- Hf<sub>2</sub>ZrSe<sub>4</sub>Te<sub>2</sub> in #156: HSE12 (remark: doubtful) calculated bandgap energy 0.2 eV